First-principles data

Task: estimate the rev-vdW-DF2 result for SnZrSe4 (space group #10) (remark: doubtful: it includes the strain energy of another functional's geometry).
Answer: energy of mixing from SnSe2 and ZrSe2 in the R-3m structure 55.30 meV/atom